Simulation summary

compound & space group & case & method & remark & result & expt. \\
\hline
beta-As$_{2}$Ni$_{2}$O$_{7}$ & C2/m & - & r2SCAN+U & has imaginary modes & min. phonon freq. (imag. as negative) -96 1/cm; high-frequency edge of the phonon DOS 1095 1/cm; highest zone-center longitudinal optical phonon frequency 1095 1/cm & - \\
Ag2HgSnTeS3 & Cm & electrons & HSE06 + spin-orbit coupling & - & S (900 K, doping 1e+18 cm⁻³) -303 μV/K; S (900 K, doping 1e+19 cm⁻³) -196 μV/K; S (900 K, doping 1e+20 cm⁻³) -78 μV/K & - \\
BaOTeZn & P6$_{3}$mc & - & r2SCAN & signs depend on the cell's orientation & nonlinear optical coefficient d$_{33}$ -5.84 pm/V; nonlinear optical coefficient d$_{31}$ 0.64 pm/V & - \\
Bi$_{2}$BrO$_{4}$Yb & P4/mmm & at 300 K & r2SCAN & - & lattice thermal conductivity along the a axis 9.9 W/m-K; lattice thermal conductivity along [010] 9.9 W/m-K; lattice thermal conductivity along the c axis 1.6 W/m-K & - \\
Be$_{2}$STe & I$\bar{4}$2d & - & r2SCAN & - & energy above the convex hull 72 meV per atom; atomisation energy per atom 3.98 eV/atom; D$_{calc}$ 4.06 g cm⁻³; formation energy with SOC -0.766 eV/atom & - \\
Cs$_{4}$F$_{12}$Ga$_{2}$KLi & R$\bar{3}$m & - & r2SCAN & - & specific heat at constant volume at 298 K 0.465 J/(g K) & - \\
As$_{2}$CaO$_{8}$Zr & I$\bar{4}$m2 & - & r2SCAN & signs depend on the cell's orientation & r$_{51}$^el 0.83 pm/V; r$_{13}$^el 0.98 pm/V & - \\
matlockite-type ClNdO & - & at 600 K & r2SCAN & - & median MFP of heat-carrying phonons 4.4 nm; median heat-carrier speed 2.6 km s⁻¹; median heat-carrier lifetime 2.1 ps & - \\
O$_{4}$RhSb & I4$_{1}$md & - & r2SCAN + spin-orbit coupling & The undoped crystal's own electrons and holes change the coefficient by 10 μV/K or more up to 10¹⁸ per cm³ at 600 K and up to 10²⁰ at 900 K, and the second set's often at heavier doping and lower temperature too. Those values, of which some even have their sign reversed, hang on the gap, and on giving electrons and holes the same relaxation time. r2SCAN usually makes a gap too narrow. HSE06 gives these bands a gap of 1.98 eV & intrinsic a-axis conductivity per unit relaxation time (σ$_{a}$/τ) at T = 600 K 0.010 ×10¹⁸ per Ω m s; intrinsic a-axis conductivity per unit relaxation time (σ$_{a}$/τ) at T = 900 K 0.19 ×10¹⁸ per Ω m s; intrinsic σ/τ along c at 600 K 0.0065 ×10¹⁸ per Ω m s; intrinsic σ/τ along c at 900 K 0.13 ×10¹⁸ per Ω m s & - \\
Al$_{14}$Mg$_{3}$O$_{24}$ & Cm & - & r2SCAN & - & specific heat at constant volume at 298 K 0.790 J/(g K) & - \\
Bi$_{2}$ClO$_{4}$Tm & P4/mmm & CB electrons & r2SCAN + spin-orbit coupling & - & S (900 K, doping 1e+18 cm⁻³) -491 μV/K; S (900 K, doping 1e+19 cm⁻³) -296 μV/K; S (900 K, doping 1e+20 cm⁻³) -125 μV/K & - \\
Sr2ZnGe2O7 & P-421m & - & r2SCAN & - & highest electromechanical coupling k² in the thickness-shear mode 0.5 %; max. e31,f (clamped film) 0.15 C/m2; max. energy harvesting FoM 0.3 GPa & - \\
B$_{3}$LaMgO$_{7}$ & Cmme & at 300 K & r2SCAN & - & a-axis lattice thermal conductivity of a single 100 nm grain 7.8 W/m-K; b-axis κ$_{ph}$ within one 100 nm crystallite 7.4 W/m-K; intragrain lattice thermal conductivity along c for a grain size of 100 nm 5.4 W/m-K & - \\
CrLaMnO$_{8}$Sr$_{3}$ & Amm2 & - & r2SCAN+U and HSE06 & - & stiffness coefficient c$_{11}$ 268 GPa; stiffness coefficient c$_{12}$ 88.6 GPa; stiffness coefficient c$_{13}$ 87.3 GPa; stiffness coefficient c$_{22}$ 263 GPa; stiffness coefficient c$_{23}$ 84.5 GPa; stiffness coefficient c$_{33}$ 273 GPa & - \\
BaO$_{2}$ & C2/c & - & r2SCAN & - & enthalpy of formation -2.1 eV/atom & BaO2 (I4/mmm): formation enthalpy = -629.7 kJ/mol (298 K) \\
Tb3Cu3Sb4 & I-43d & - & r2SCAN & - & maximum e$_{33}$ over all directions 0.80 C/m2; longitudinal piezoelectric d constant maximised over direction 7.2 pC/N; maximum piezoelectric strain constant in shear 12.4 pC/N; absolute hydrostatic piezoelectric constant d$_{h}$ 0.0 pC/N; longitudinal piezoelectric g constant maximised over direction 25.9 mV m/N; maximum thickness-mode electromechanical coupling coefficient k_t² 1.5 % & - \\